crystal & symmetry & system & functional & result \\
\hline
cubic Ru3Ge & No. 221 & - & DFT (r2SCAN) & density of states within about 0.2 eV of the Fermi level 1.075 states/eV per atom; mean Fermi velocity 2.952 10⁵ m/s; spin polarisation near the Fermi level -41.25 %; shear modulus (Hill average) 13.63 GPa; Young's modulus (Hill average) 39.99 GPa; elastic constant C11 215.8 GPa \\
orthorhombic TaRu & No. 63 & on the lattice of TaCu & DFT (r2SCAN) & density of states within about 0.2 eV of the Fermi level 0.988 states/eV per atom \\
trigonal InAl2N2Sb & No. 156 & - & hybrid DFT (HSE06) & density of states within about 0.2 eV of the Fermi level 0.152 states/eV per atom \\
YPd2Zn & Pmma & - & DFT (LDA) & density of states within about 0.2 eV of the Fermi level 0.467 states/eV per atom \\